Al2ZnCu8 (space group P-1, triclinic) by r²SCAN -> field gradient Vzz (Zn) 0.87 ×10²¹ V/m², field gradient's asymmetry (Zn) 0.28, quadrupole coupling size (Zn) 2.57 MHz, highest NQR line (Zn) 0.760 MHz, field gradient Vzz (Al) 0.21 ×10²¹ V/m², field gradient's asymmetry (Al) 0.79
BiGaTe2 (space group R-3m) by r2SCAN+rVV10 shifted to the HSE06 gap -> refractive index at long wavelengths 7.61, electronic permittivity 57.9, refractive index at 589 nm 2.76, birefringence at long wavelengths 0.450, birefringence at 589 nm 0.597, onset of direct absorption at 1 per μm 0.47 eV
TaZrMnO6 (space group P42nm, tetragonal) by r2SCAN+U -> nearest neighbours (Ta–O) 1.92 Å, nearest neighbours (Mn–O) 1.96 Å, nearest neighbours (Zr–O) 2.08 Å
SnNa4O4 (space group P-1, triclinic) by r²SCAN -> shear modulus 26.6 GPa, Young's modulus 68.5 GPa, Poisson ratio 0.29, density 3.42 g/cm³, hydrostatic bulk modulus 53.5 GPa, universal anisotropy index 0.27
LaIrAl4 (space group Cmcm) by r²SCAN -> states at the Fermi level per eV per atom of its element (La 5d) 0.47, states at the Fermi level per eV per atom of its element (La 4f) 0.085, states at the Fermi level per eV per atom of its element (Ir 5d) 0.26, states at the Fermi level per eV per atom of its element (Al 3p) 0.22
CrNaK2H6 (space group Fm-3m, cubic) by r²SCAN -> highest NQR line (H) 0.038 MHz
CuRb2CsCl5 (space group Ibam, orthorhombic) by r2SCAN+rVV10 -> effective density of valence states at 300 K 1.4e+20 per cm³, distance to the next valence band of its spin 0.00 eV, distance to the valence top of the other spin 0.17 eV
CsMnH3 (space group P63/mmc) by r²SCAN -> volume 18.2 Å³/atom
NiCo2Y2B6 (space group Cmmm, orthorhombic) by r²SCAN -> elastic constant (C44) 156 GPa, elastic constant (C55) 182 GPa, elastic constant (C66) 148 GPa
NpTa4O12 (space group I4/mmm) by r²SCAN -> sizes of spin moments (with spin-orbit coupling, Np) 2.57 μB, net spin moment (with spin-orbit coupling) 2.88 μB per formula unit
Al2GaCa (space group Pnma, orthorhombic) by r²SCAN -> electrons per atom (filled shells, Ga 4s) 1.2, band centre from the Fermi level (filled shells, Ga 4s) -6.45 eV, electrons per atom (filled shells, Ga 4p) 2.8, band centre from the Fermi level (filled shells, Ga 4p) -2.38 eV, electrons per atom (filled shells, Al 3p) 2.3, band centre from the Fermi level (filled shells, Al 3p) -2.94 eV
CaPtSi (space group P213) by r²SCAN -> absorption of a small sphere in water (400 to 700 nm) 17 μm²/μm³, absorption of a small sphere in water (700 to 1350 nm) 5.5 μm²/μm³